Calculated properties

Al-site Mo in cubic AlPt<sub>3</sub> (1 of 8 replaced) was studied in PBEsol+DMFT, where its largest persistent d-electron local moment in the paramagnet equals 0.000 μ_B and its maximum equal-time d-shell moment equals 1.771 μ_B.
Within PBEsol+DMFT, a neutral vacancy on the Pt sublattice (next to 10 Ni and 2 Pt) in Ni<sub>5</sub>Pt<sub>3</sub> (Cmmm, no. 65) (32-atom supercell) is found to have a largest persistent d-electron local moment in the paramagnet of 0.438 μ_B and a maximum equal-time d-shell moment of 1.069 μ_B.
The (001) surface of HfFe4Ge6 (I-42m) (4.3 Å film) was studied in PBEsol+DMFT, where its largest persistent d-electron local moment in the paramagnet equals 2.334 μ_B and its maximum equal-time d-shell moment equals 2.692 μ_B.
Within PBEsol+DMFT, Co3B2O6 (Pnnm) (remark: not the ground state) is found to have a largest persistent d-electron local moment in the paramagnet of 2.891 μ_B and a maximum equal-time d-shell moment of 2.910 μ_B.
Within PBEsol+DMFT, Mn-site Fe (5-fold site) in Mn<sub>3</sub>N<sub>2</sub> (P4/mmm, no. 123) (1 of 24 replaced) is found to have a largest persistent d-electron local moment in the paramagnet of 4.218 μ_B and a maximum equal-time d-shell moment of 4.320 μ_B.
Hf3Rh2NiGa3 (P31m) was studied in PBEsol+DMFT, where its largest persistent d-electron local moment in the paramagnet equals 0.038 μ_B and its maximum equal-time d-shell moment equals 1.229 μ_B.
Within PBEsol+DMFT, N substituting for O (next to 1 Sn) in Sr4MnSnO8 (P4/mmm) (1 in 16) (remark: not the ground state) is found to have a largest persistent d-electron local moment in the paramagnet of 3.035 μ_B and a maximum equal-time d-shell moment of 3.238 μ_B.
Within PBEsol+DMFT, S-site Cr (site 3 of 3) in S<sub>3</sub>Ti (P2<sub>1</sub>/m, no. 11) (1 of 24 replaced) is found to have a largest persistent d-electron local moment in the paramagnet of 3.743 μ_B and a maximum equal-time d-shell moment of 3.888 μ_B.